CaMgS2 (R-3m, #166) / the study of doping limits (r2SCAN, against HSE06's band edges) / Fermi-level limit for hole doping, measured upward from the top of the valence band: -0.15 eV / n-type Fermi-level pinning position below the conduction band edge: 0.26 eV
SnGeO4 (P2/c, #13) / the study of doping limits (r2SCAN, against HSE06's band edges) / Fermi-level limit for hole doping, measured upward from the top of the valence band: 1.22 eV / n-type Fermi-level pinning position below the conduction band edge: -1.70 eV
K2ThTi2O7 (Cmc2_1, #36) / the study of doping limits (r2SCAN, against HSE06's band edges) / Fermi-level limit for hole doping, measured upward from the top of the valence band: 1.63 eV
AgAu2Sc6Ga3O15 (Cmc2_1, #36) / the study of doping limits (r2SCAN, against HSE06's band edges) / Fermi-level limit for hole doping, measured upward from the top of the valence band: 0.29 eV
Mg4Se3S (Cmmm, #65) / the study of doping limits (r2SCAN+rVV10, against HSE06's band edges) / Fermi-level limit for hole doping, measured upward from the top of the valence band: -0.06 eV / n-type Fermi-level pinning position below the conduction band edge: -0.25 eV / higher of the two doping limits, each measured into the gap from its band edge: -0.06 eV
MgIn2SiN4 (Pmn2_1, #31) / the study of doping limits (r2SCAN, against HSE06's band edges) / Fermi-level limit for hole doping, measured upward from the top of the valence band: 1.28 eV / n-type Fermi-level pinning position below the conduction band edge: -0.42 eV
BaCaTe2 (P-3m1, #164) / the study of doping limits (r2SCAN+rVV10, against HSE06's band edges) / Fermi-level limit for hole doping, measured upward from the top of the valence band: -0.48 eV / n-type Fermi-level pinning position below the conduction band edge: -1.36 eV
SiSe (Cmc2_1, #36) / the study of doping limits (r2SCAN+rVV10, against HSE06's band edges) / Fermi-level limit for hole doping, measured upward from the top of the valence band: -0.80 eV / n-type Fermi-level pinning position below the conduction band edge: 0.00 eV
pyrite-type MgSe2 (Pa-3) / the study of doping limits (r2SCAN+rVV10, against HSE06's band edges) / Fermi-level limit for hole doping, measured upward from the top of the valence band: -0.12 eV / n-type Fermi-level pinning position below the conduction band edge: 0.79 eV / lower of the two doping limits, each measured into the gap from its band edge: -0.12 eV
WMoS4 (P-6m2, #187) / the study of doping limits (r2SCAN+rVV10, against HSE06's band edges) / Fermi-level limit for hole doping, measured upward from the top of the valence band: -1.69 eV / n-type Fermi-level pinning position below the conduction band edge: -1.16 eV
CdZnS2 (Pmn2_1, #31) / the study of doping limits (r2SCAN+rVV10, against HSE06's band edges) / Fermi-level limit for hole doping, measured upward from the top of the valence band: -0.32 eV / n-type Fermi-level pinning position below the conduction band edge: -0.22 eV / higher of the two doping limits, each measured into the gap from its band edge: -0.22 eV
SiTeS (I2_12_12_1, #24) / the study of doping limits (r2SCAN+rVV10, against HSE06's band edges) / Fermi-level limit for hole doping, measured upward from the top of the valence band: -0.77 eV
wurtzite AlSb (P63mc) / the study of doping limits (r2SCAN+rVV10, against HSE06's band edges) / Fermi-level limit for hole doping, measured upward from the top of the valence band: -0.72 eV / n-type Fermi-level pinning position below the conduction band edge: -0.01 eV
SrZrSe3 (Pnma, #62) / the study of doping limits (r2SCAN, against HSE06's band edges) / Fermi-level limit for hole doping, measured upward from the top of the valence band: 0.29 eV / n-type Fermi-level pinning position below the conduction band edge: -0.31 eV
NaTaTe2 (P6_3/mmc, #194) / the study of doping limits (r2SCAN+rVV10, against HSE06's band edges) / Fermi-level limit for hole doping, measured upward from the top of the valence band: -1.23 eV / n-type Fermi-level pinning position below the conduction band edge: 1.12 eV
Zn3TeI4 (I-4m2, #119) / the study of doping limits (r2SCAN+rVV10, against HSE06's band edges) / Fermi-level limit for hole doping, measured upward from the top of the valence band: 0.33 eV / n-type Fermi-level pinning position below the conduction band edge: 0.62 eV